DFT results

Within r2SCAN, CoAl in Pm-3m (in uniaxial strain normal to (100), lateral lattice held) (remark: run without spin, though a magnetic state lies lower at the highest stress; past the first instability in r2SCAN) is found to have a length of the most stretched Co–Co bond at 48% tensile strain of 4.173 Å, a length of the most stretched Co–Co bond at 51% tensile strain of 4.258 Å, a length of the most stretched Co–Co bond at 54% tensile strain of 4.342 Å, a length of the most stretched Co–Co bond at 57% tensile strain of 4.427 Å, a length of the most stretched Co–Co bond at 60% tensile strain of 4.512 Å and a length of the most stretched Co–Co bond at 63% tensile strain of 4.596 Å.